Computed values

Calculations on HCOOH(ads) → HCO(ads) + OH(ads) on Rh(211) at an acac precoverage of 1.7 nm⁻² (1.78 nm² cell, acac: acetylacetonate) with harmonic transition-state theory on optB88-vdW//rev-vdW-DF2 (remark: the same calculation in rev-vdW-DF2 missed its lab check on clean surfaces' barriers; any barrier to entering the layer is left out) yield a log10(s_r) at 300 °C, with s_r the reactive sticking coefficient without blocking by the layer of -0.2. With harmonic transition-state theory on optB88-vdW//rev-vdW-DF2, we obtain for Al(CH3)3(ads) → Al(CH3)2(ads) + CH3(ads) on Ru(0001) at an acac precoverage of 2.5 nm⁻² (1.59 nm² cell, acac: acetylacetonate) (remark: the same calculation in rev-vdW-DF2 missed its lab check on clean surfaces' barriers; the barrier may be too low, as DFT didn't follow the whole path; any barrier to entering the layer is left out; the saddle is mainly another motion than the bond's breaking; may be too fast, as any rise to the separated fragments isn't counted) a log10(s_r) at 300 °C, with s_r the reactive sticking coefficient without blocking by the layer of 0.0.